Calculated properties

Within PBEsol, a (010) slab of AgGaSeTe [Cc] (film thickness 4.3 Å) is found to have a surface energy γ of 0.28 J/m^2.
Within r²SCAN, CdO4Sc2 [Fd-3m] is found to have a unit-cell edge length a of 9.029 Å.